Calculated properties

## β-Si₃N₄, C–Hf defect pair (C_Si–Hf_Si), charge 0, atom: N with 1 C at 1.35 Å, 1 Si at 1.72 Å and 1 Hf at 2.04 Å, 1.3 Å from the defect
PBEsol ΔSCF on r2SCAN geometries results
remark: such values missed their lab check
N 1s core-level shift relative to the same site in the perfect crystal: 0.21 eV
N 1s BE shift referenced to the mean over N sites in the pristine host: -0.08 eV

## PtSi [#62], isolated [100] nanowire with a diameter of 0.98 nm, made, 28-atom Pt₁₄Si₁₄ repeat unit, axial transport at 300 K
r²SCAN results
remark: not checked against measurements; partly reconstructed from the ideal cut
ballistic conductance at -0.2 eV relative to the Fermi level: 3.96 G₀
ballistic conductance at -0.1 eV relative to the Fermi level: 3.68 G₀
ballistic conductance at +0.1 eV relative to the Fermi level: 3.30 G₀
ballistic conductance at +0.2 eV relative to the Fermi level: 3.54 G₀

## amorphous multicomponent oxide with In, Ga and Zn cations in a mole ratio of 5:1:6, O atom (bonded to 2 In and 1 Ga; 3.31 Å from the defect) at interstitial H (charge +1; as a hydroxyl; nearest metals In at 2.4 Å, Zn at 2.5 Å, In at 2.6 Å, In at 2.7 Å and In at 3.0 Å)
HSE06 on r2SCAN geometries results
remark: such values missed their lab check; a learned potential made the glass; the sign means little, as η is near 1
C_Q (e²qQ/h) of ¹⁷O: 5.56 MHz

## Mo [#229], Ti-F complex (substitutional Ti and off-center substitutional F on two Mo sites), cell with 108 lattice sites, actual separation 3.38 Å, nominal site separation 2.73 Å, no bridging host atom, F 5-fold coordinated to Mo
RPBE on rescaled r2SCAN geometries results
remark: the same calculation in r2SCAN missed its lab check on indium's pairs in Cu and Ag; may include binding to the vacancy beside F
binding energy (positive for attraction): -0.168 eV

## reaction of H₃PO₄ with the titanium silicate model compound Ti(OSiH₃)₂(OH)-OSiH₃ to break the Ti–O bond under aqueous conditions, 3 extra explicit H2O, [etchant] = 1 M, incoming ligand coordinates to the metal first
r2SCAN-D4/SMD//B3LYP-D4 results
remark: this method missed its lab check; rough, as its top isn't a saddle; the metal has fewer neighbors than in many solids, so may react far more easily than its film; the metal may hold too few waters; ωB97M-V's barriers on metals are below measured ones; forms with a further bridge, which can be much lower, were left out
overall free-energy barrier ΔG‡ (25 °C, largest climb from the reactants or any earlier minimum): 50.7 kJ mol⁻¹
log10 of the Eyring rate constant per bond (s⁻¹) at 25 °C and 1 M etchant: 3.9

## Ge, Sn–F defect pair (Sn_Ge–Fᵢ), at the measured lattice, charge +1, atom: Ge with 1 F at 1.88 Å and 3 Ge at 2.42 to 2.43 Å, 1.9 Å from the defect
r2SCAN ΔSCF results
remark: such values missed their lab check; one k-point can split like atoms by about 0.3 eV
Ge 2p core-level binding energy shift from the defect-free crystal: 0.91 eV
initial-state contribution to the Ge 2p core-level shift relative to the perfect crystal: 0.74 eV
ΔE_B(Ge 2p) due to final-state effects (vs. the pristine host): 0.17 eV

## In-for-As substitution near the interface of HfO₂ with In-terminated InAs(001), distance into InAs from interface 1 of 8.2 Å, interface 1 being the upper (001) face of InAs with cation termination, against HfO₂, neighbours 4 In
HSE results
remark: one site in one model
net spin polarization N↑ − N↓ in charge state +2: 0.00 μ_B
nearest-neighbour distance of the In atom (In–In), q = +2: 2.758 Å
Q(In) from IAO analysis, charge state +2: 0.12 e

## amorphous multicomponent oxide with In, Ga and Zn cations in a mole ratio of 1:3:6, O atom (bonded to 1 Ga and 2 Zn; 3.77 Å from the defect) at an O vacancy holding one H (charge +1; as H on metal; the missing O was bonded to 4 Zn; nearest metals Zn at 2.0 Å, Zn at 2.0 Å, Zn at 2.9 Å, Zn at 2.9 Å and Zn at 3.3 Å)
r²SCAN results
remark: not checked against measurements; a learned potential made the glass; without the cell's charged background, about 0.2 eV higher per unit of positive charge; with the core hole its sign may differ
O 1s XPS binding energy shift (initial-state approximation) referenced to the mean of all O sites in the defect-free film: -0.15 eV
O 1s binding energy shift in the initial-state approximation, relative to the same atom without the defect: 0.11 eV

## a-Al₂O₃ on a-InGaZnO₄, O atom (bonded to 1 Ga at 1.91 Å, 1 Sn at 2.03 Å and 1 In at 2.14 Å; bonded to the added Sn; 1.5 Å into the amorphous InGaZnO4 from the interface) at Sn on Ga's site with added F (charge 0; 2.8 Å into the amorphous InGaZnO4 from the interface) in a stack
HSE06 ΔSCF results
remark: atoms' shifts narrowly missed their lab check; one small model of the interface; includes a wider rearrangement of the stack
O 1s chemical shift relative to the same atom in the absence of the defect: 0.40 eV

## diffusion of the pair of substitutional Cl and a vacancy on Co sites along the coincidence interface of Si-terminated CoSi2(111) with β-Si3N4(0001), 4:1 surface unit cells, twist angle 0°, in-plane strain in Si₃N₄ of -1.2% and -1.2%
r²SCAN results
remark: this method missed its lab check; an idealized interface; depends on the coverage, as the cell is narrow
activation energy for migration along [1̄01]: 2.89 eV
activation energy for migration along [12̄1]: 2.89 eV

## wurtzite AlN [P63mc], Mg on Al's site next to a vacancy of Al, charge -1, spin 3/2, about Cs symmetry, nucleus: Mg with 4 N at 2.00 to 2.03 Å, part of the defect, 2.02 Å from the atom with the most spin
HSE results
remark: the isotropic part lacks core polarization
magnesium-25 hyperfine interaction along the principal axis of weakest coupling: 0.67 MHz
²⁵Mg principal hyperfine coupling constant of intermediate magnitude: 1.09 MHz
²⁵Mg HFC principal component A_ii (largest in magnitude): 1.17 MHz

## SiFCH₃* → CH₃* + SiF* on the Si-terminated ZrSi₂(021) surface (c < a < b)
harmonic transition-state theory on rev-vdW-DF2 results
remark: this method missed its lab check on barriers
log10 of the forward rate coefficient in s⁻¹ at 200 °C: -1.7
log10 of the forward rate coefficient in s⁻¹ at 300 °C: 0.7
log10 of the forward rate coefficient in s⁻¹ at 400 °C: 2.4
log10 of the backward rate constant in site⁻¹ s⁻¹ at 300 °C and unit coverages: -3.8

## Si(NH₂)₂(OH)-NH₂ + 2 HF reaction in water (Si–N cleavage, silicon nitride cluster model), 3 additional explicit water molecules, 1 M preassociated etchant, associative pathway
DLPNO-CCSD(T)/CBS//B3LYP-D4 plus ωB97M-V/SMD solvation results
remark: this method missed its lab check; the change with temperature is unreliable; ωB97M-V's Si-N barriers are far below those from measured etch rates
log10 of the pseudo-first-order Eyring rate constant per bond in s⁻¹ at 80 °C and 1 mol/L preassociated etchant: 5.2

## (111) face of bare rhodium, ordered monolayer of the phosphonic acid C10H6F17O3P (R-PO(OH)2 → RPO3* + H2, R = 1H,1H,2H,2H-perfluorodecyl)
r2SCAN+rVV10 on rev-vdW-DF2 geometries results
remark: this kind of calculation missed its lab check
grafting density σ with minimum energy per molecule (σ = 2.3, 2.68 or 3.22): 3.22 molecules/nm²

## amorphous multicomponent oxide with In, Ga and Zn cations in a mole ratio of 2:1:2, In atom (bonded to 6 O at 2.06 to 2.53 Å), quenched, defect-free, sample ID 5
LAK on r2SCAN geometries results
remark: such values missed their lab check, which had only other elements; a learned potential made the glass
quadrupole coupling constant C_Q of ¹¹⁵In: -194 MHz

## Cl-terminated Si(100)-(2×1), one Cl per dimer atom, etch step (*Ge)2(*SiCl)SiCl + Cl(g) → (*Ge)(*SiCl)SiCl2 + *Ge• (Cl• breaking the Si-Ge back bond, from the Si side; Ge in place of two of the site's Si neighbours), cell area 1.18 nm²
r2SCAN+rVV10 results
remark: not checked against measurements; without the halogen atom's spin-orbit coupling
pre-reaction adsorption energy, negative for a bound state: -0.30 eV

## amorphous-phase MgAl₂O₄, one triplet O2 molecule, at the bottleneck of one simulation cell, centered 1.05 Å from the nearest atom of the unperturbed glass, shortest guest–host contact O···Al 2.02 Å
transition-state theory on r2SCAN+rVV10 results
remark: not checked against measurements; a learned potential made the glass; bonds of the glass change; the search can miss sites where the gas takes an electron or reacts; for the intact gas, which may also react with the glass; what the saddle joins is unconfirmed; the gas is partly an ion, which semilocal DFT favours; some of the gas's spin passes to the glass; another electronic state may be lower; a lower path may be missing; the top is approximate, as no saddle converged; uncertain by an order of magnitude or more; a real film may be far more permeable
log₁₀[P/(mol m⁻¹ s⁻¹ Pa⁻¹)] (that cell, dilute gas, 25 °C): -74.4
log₁₀[P/(mol m⁻¹ s⁻¹ Pa⁻¹)] (that cell, dilute gas, 200 °C): -52.8
log₁₀[P/(mol m⁻¹ s⁻¹ Pa⁻¹)] (that cell, dilute gas, 400 °C): -41.8

## single Co impurity atom in a bond-switched amorphous SiO₂ network at ordinary density, charge q = +2, E_F − E_VBM = E_g/2, mean of the per-cell minimum-energy sites
HSE06 on r2SCAN geometries results
remark: not checked against measurements; the glass is a bond-switching model
E_sol vs. isolated Co atom: -0.98 eV

## antipolar orthorhombic (Pbca) Hf0.5Zr0.5O2 with K on 6.25% of the cation sites and compensating vacancies on 4.69% of the O sites, stress-free, one quasi-random Hf15Zr15K2O61 cell
r2SCAN+rVV10 results
effective coordination number of O: 3.3
mean O bond length: 2.129 Å

## α-Al₂O₃ [#167], C–Ge defect pair (C_O–Ge_Al), charge 0, spin 1/2, about C1 symmetry, nucleus: C with 1 Ge at 1.83 Å and 3 Al at 1.91 to 2.03 Å, part of the defect and with the most spin
HSE results
¹³C Fermi contact term a: 45.1 MHz
b(¹³C) (where A∥ = a + 2b): 67.0 MHz
Voronoi atomic spin population ρ: 0.741 electrons
s-orbital spin population in the atom's PAW sphere: 0.019 electrons
spin-up minus spin-down p occupation in the atom's PAW sphere: 0.374 electrons

## h-BN [P63/mmc], Be on B's site next to a vacancy of N, at the measured lattice, charge +2, atom: N with 2 B at 1.39 to 1.44 Å and 1 Be at 1.57 Å, 1.6 Å from the defect
PBEsol ΔSCF on r2SCAN geometries results
remark: such values missed their lab check
N 1s core-level binding energy shift from the defect-free crystal: 0.24 eV

## gas-phase ion-pair formation e⁻ + NiF(iPr-amd) → Ni(iPr-amd)⁺ + F⁻ + e⁻, iPr-amd: N,N'-diisopropylacetamidinato
r2SCAN-D4//ωB97X-D3(BJ) results
remark: not checked against measurements
thermochemical onset at 0 K: 7.95 eV

## amorphous InGaO_x (In/Ga = 2/1), In atom (bonded to 5 O; 3.33 Å from the defect) at interstitial H (charge +1; as a hydroxyl; nearest metals In at 2.5 Å, In at 2.6 Å, Ga at 2.6 Å, In at 3.0 Å and In at 3.3 Å)
HSE06 on r2SCAN geometries results
remark: such values missed their lab check, which had only other elements; a learned potential made the glass
quadrupole coupling constant C_Q of ¹¹⁵In: -223 MHz

## added oxygen atom in amorphous Ni₆₀Nb₄₀, in one cell, at the highest saddle of the easiest endless path, with nearby atoms Ni 1.89, Nb 2.02, Nb 2.03, Ni 2.17, Nb 2.29, Nb 2.57 Å away, without zero-point energy
RPBE on rescaled r2SCAN geometries results
remark: not checked against measurements; an unconverged hop may be higher; for H in metallic glasses such barriers are mostly above the measured ones; a learned potential made the glass
activation energy of permeability (per atom, from triplet-state O₂ gas): -1.46 eV

## I-covered InP(110) at a coverage of 12.2 I atoms/nm², starting from the clean surface, reaction HI(g) → I(surface) + 1/2 H2(g), cell area 1.47 nm²
rev-vdW-DF2//r2SCAN+rVV10 results
remark: r2SCAN+rVV10 missed its lab check on metals; a lower structure may exist; a rebuilt layer, which a real surface needn't reach
ΔE_r averaged over coverage from 0 to this value: -0.91 eV

## SiC (4H polytype, (0001) surface, each top Si singly H-terminated), etch step (*C)2Si(OH)2 + H2O(g) + H2O(g) → (*C)Si(OH)3 + *CH + H2O(g) (H2O breaking the Si-C back bond, with a second H2O as the proton's relay; once the site has reacted with 1 H2O), in-plane cell area of 0.98 nm²
transition-state theory on rev-vdW-DF2//r2SCAN+rVV10 results
remark: r2SCAN+rVV10 missed its lab check on barriers; a higher saddle may lie on the way; on the hexagonally stacked one of this polytype's two terraces
base-10 logarithm of the first-order rate constant in s⁻¹ for reaction of the adsorbed reactant at 25 °C: -36.9
base-10 logarithm of the first-order rate constant in s⁻¹ for reaction of the adsorbed reactant at 250 °C: -16.7
base-10 logarithm of the first-order rate constant in s⁻¹ for reaction of the adsorbed reactant at 600 °C: -6.0

## Cl transfer to the surface (SiH₃Cl* → SiH₃* + Cl*) on the Si-terminated (112) slab of tetragonal MoSi₂ with a preadsorbed F layer of 16.9 atoms nm⁻², A = 1.24 nm²
RPBE//rev-vdW-DF2 results
remark: not checked against measurements; the surface itself rearranges; the layer rearranges into a higher form than its reference, and a lower one may exist; the layer has a lower arrangement that the search missed; may include a further rebuilding of the surface
reaction energy with each species adsorbed separately: 2.25 eV

## reaction of Ta(CH₃O)₂(NH₂)₃ with NH₃ to form Ta(CH₃O)(NH₂)₄ and CH₃OH in the gas phase
r2SCAN-D4//ωB97X-D3(BJ) results
remark: the same calculation in ωB97M-V missed its lab check on transition metals' reaction enthalpies
molar reaction enthalpy Δ_rH at T = 298 K: 86.8 kJ mol⁻¹

## InGaZnO₄ [#10], Hf–vacancy defect pair (Hf_In–Va_Ga), cation-ordered structure, In site coordinated by 6 O, average distance 2.19 Å, total magnetic moment 1 μB for q = -1 and 0 μB for q = -2
HISS results
total mass-weighted distortion ΔQ (-1/-2): 3.88 amu^½ Å
largest atom displacement on changing charge state, -1/-2: 0.21 Å

## substitutional Mg on the Mo site in freestanding 2H-MoSe₂ monolayer
HSE results
remark: a charge is only barely stable; such values missed their lab check
(+1/0) thermodynamic transition level above the valence band edge: 0.07 eV
(+1/0) thermodynamic transition level below the conduction band edge: 1.90 eV
(+1/0) charge transition level relative to the vacuum level: -5.65 eV

## dissociative electron ionisation of an isolated BH₂(NiPr₂) molecule into BH₂⁺, neutral NiPr₂ and 2 outgoing electrons
PBE0-D3(BJ)//ωB97X-D3(BJ) results
remark: not checked against measurements
thermochemical onset at 0 K: 13.86 eV

## HfZrO₄ [#7], Al–H defect pair (Al_Hf–Hᵢ), polar orthorhombic phase, Hf and Zr in alternate (001) planes, charge -1, spin 1/2, about C1 symmetry, nucleus: Zr with 7 O at 2.04 to 2.31 Å, 3.55 Å from the atom with the most spin
r2SCAN on HSE06 geometries results
remark: hardly checked against measurements for such a metal; this charge is never the stable one; the orbital term is left out, and may be large; the isotropic part lacks core polarization; in a test radical the isotropic part was over 25% off the all-electron value
⁹¹Zr dipolar hyperfine term T (A∥ = a_iso + 2T): 0.53 MHz